Computed values

## amorphous InGaZnO4 cooled from the melt at 3 K/ps, 24 Zn atoms, defect-free quenched configuration #4
HSE06 on r2SCAN geometries results
remark: such values missed their lab check; a learned potential made the glass
mean absolute ⁶⁷Zn quadrupolar coupling constant C_Q over all sites: 22.7 MHz
mean absolute value of C_Q (e²qQ/h) for ⁶⁷Zn in the 22 ZnO4 polyhedra: 23.2 MHz

## dissociation of adsorbed RuO2 into adsorbed RuO and adsorbed O on the Ru/Si-terminated (110) surface of CsCl-type RuSi
RPBE//rev-vdW-DF2 results
remark: the barrier may be too low, as DFT didn't follow the whole path; the barrier may be far too high, as the path may not begin at the reactant's lowest pose
E_TS relative to the gas-phase reactant: -2.24 eV

## zincblende Al0.67Sc0.33N with 18.8% Ti and 6.25% charge-compensating vacancies on the cation sublattice, fully relaxed Al20Sc16Ti9N48 supercell, one special quasi-random structure
HSE06 on r2SCAN+rVV10 geometries results
remark: not checked against measurements
VBM relative to wurtzite, aligned at the anions: 0.17 eV
conduction band minimum relative to that of the wurtzite phase, anion-aligned: -0.33 eV

## surface reaction AlF3_ads → AlF2_ads + F_ads on single-crystal Rh(111)
harmonic transition-state theory on RPBE//rev-vdW-DF2 results
log10 k_f(200 °C) in s⁻¹: 0.9
log10 k_f(300 °C) in s⁻¹: 3.1
log10 k_f(400 °C) in s⁻¹: 4.6
common logarithm of the rate constant of the back reaction in s⁻¹ per site, at 300 °C and unit coverages: 11.9
log10 of the reaction probability per gas-surface collision at 300 °C: -8.5

## a-Ga-Zn-O (cation ratio Ga:Zn = 2:1), O atom (bonded to 2 Ga and 1 Zn; 3.96 Å from the defect) at interstitial H (charge -1; as a hydroxyl; nearest metals Ga at 2.4 Å, Zn at 2.4 Å, Ga at 2.7 Å, Ga at 2.9 Å and Ga at 2.9 Å)
DFT-r2SCAN results
remark: not checked against measurements; a learned potential made the glass; metals trap two of the electrons, and in HSE06 such forms are almost never as stable as charge +1; includes a lasting rearrangement of the glass; without the cell's charged background, about 0.2 eV higher per unit of positive charge; with the core hole its sign may differ
O 1s BE shift (initial state only) vs. mean O BE of the defect-free film: -0.29 eV
initial-state O 1s core-level binding energy shift relative to the same atom in the defect-free structure: 0.20 eV

## Co(CO)3(NO)/α-Al2O3(0001) (clean surface), molecular adsorption, coverage 0.73 nm⁻²
r2SCAN+rVV10 results
remark: a bond of the surface opens
sum of the net atomic Bader charges over the adsorbate: -0.39 e
vacuum level shift ΔE_vac due to adsorption: 0.06 eV

## gas-phase reaction In(iPr)3 → In(iPr)2 + iPr
ωB97M(2)//PBE0-D3(BJ) results
remark: not checked against measurements
DH_298 (bond dissociation enthalpy): 223.6 kJ mol⁻¹

## SiCl4_ad on the mixed Ni–Si termination of NiSi(111) already covered by Si adatoms at an areal density of 2.6 nm⁻², lateral cell area: 1.16 nm²
rev-vdW-DF2 results
Bader net charge Q_ads: -0.04 e
change in work function due to adsorption: -0.12 eV
largest harmonic frequency of the adsorbed species: 593 cm^-1

## reaction CFCl2Br(g) + e⁻ → CFCl2⁺(g) + Br⁻(g) + e⁻
B2GP-PLYP-D3(BJ)//ωB97X-D3(BJ) results
remark: not checked against measurements
minimum energy thermochemically required for the reaction at 0 K: 7.38 eV

## 3C-CSi, O_C–O_C center, energetically preferred configuration in each charge state
DFT-HSE06 results
remark: the pair may not be bound; not checked against measurements
relaxation volume at charge +4, Fermi level at the top of the valence band: -0.7 Å^3
relaxation volume (charge state +4, electron reservoir at the CBM): -2.4 Å^3
minimum dE_f/dε over defect orientations for biaxial tensile strain in the (001) plane, q = +4, E_F at the VBM: -3 meV/%
max. slope of formation energy vs. (001) biaxial tensile strain across orientational variants of the defect, q = +4, E_F = VBM: 23 meV/%
rate of change of the formation energy with uniaxial-stress tensile strain along [110], q = +4, Fermi energy at the valence band edge, lowest value over orientations: -26 meV/%
upper limit over orientations of the formation energy vs. tensile strain slope, uniaxial stress along [110], charge +4, Fermi energy at the valence band edge: 24 meV/%

## (2×1)-reconstructed silicon (100) surface with one fluorine atom bonded to each dimer atom, one impact of a neutral 50 eV Ar atom, incident along the normal, on a line that passes 1.31 Å from Si 2.5 Å below the top and 0.63 Å from Si 3.9 Å below the top, slab at 0 K, depths below the host's highest atom, negative above it
r2SCAN molecular dynamics results
remark: one trajectory, not a mean
r(projectile–nearest atom) at t = 26.2 fs: 2.66 Å
r(projectile–nearest atom) at t = 30.5 fs: 2.28 Å
r(projectile–nearest atom) at t = 48 fs: 1.44 Å
r(projectile–nearest atom) at t = 56 fs: 2.02 Å
r(projectile–nearest atom) at t = 221 fs: 2.75 Å
r(projectile–nearest atom) at t = 326 fs: 2.46 Å

## O dangling bond (backed by one Si) near the interface of SiO2 on Si(001), 4.0 angstroms inside the SiO2 (amorphous) from interface 1
DFT-r2SCAN results
remark: one site in one model; shallow levels aren't counted; a metastable neutral radical may be missing
stable charge state throughout the Si band gap: -1 e